Simulation summary

## PdF2-type NiF2 (space group Pa-3), spins tetrahedral
HSE results
computed band gap: 5.63 eV
measured: NiF2 (P42/mnm): band gap 9.0 eV

## tetragonal MoNi4Cu (space group I422, no. 97)
GGA-PBEsol results
density of states within about 0.2 eV of the Fermi level: 0.991 states/eV per atom

## Ga4Al3InAs6P2 (space group Cm)
GGA-PBEsol results
energy of formation: -0.35 eV/atom

## hexagonal Nb2VMn3 (space group P6_3/mmc, no. 194), spins parallel
GGA-PBEsol results
remark: doubtful
net moment: 0.17 μB/atom

## trigonal CsPtO6I (space group P312, no. 149)
TM results
energy of formation: -0.85 eV/atom

## orthorhombic LaCoIr (space group Imma, no. 74), at 20 GPa
mBEEF results
computed band gap: 0.00 eV

## L12 Ni3In, +3% shear strain between [001] and [110]
r²SCAN results
mean distance to the nearest neighbour: 2.588 Å
shortest distance from Ni to its first shell of neighbours: 2.588 Å
longest distance from Ni to its first shell of neighbours: 2.643 Å

## Sc3C (space group R-3c)
r²SCAN results
remark: doubtful: the average over energy may be far from the value at the Fermi level itself, and can even change the other way
density of states within about 0.2 eV of the Fermi level: 1.314 states/eV per atom

## scheelite-type barium tungstate, started as I41/a
GGA-PBEsol results
elastic constant C33: 83.04 GPa
elastic constant C44: 26.75 GPa
Poisson's ratio (Hill average): 0.324
longitudinal speed of sound in a polycrystal: 3.860 km/s
transverse speed of sound in a polycrystal: 1.971 km/s
elastic Debye temperature: 258.5 K

## GaAl4N2As3 (space group R3m)
mBEEF results
density of states within about 0.2 eV of the Fermi level: 0.056 states/eV per atom

## AgCd2AlSe4 (space group P1), P1 order with 50% unlike pairs
GGA-PBEsol results
volume: 26.1 Å³/atom

## orthorhombic Ba2ScNbO6 (space group Amm2, no. 38), -3% biaxial strain in the (010) plane
WC results
remark: doubtful
mean electron mass: 0.84 m_e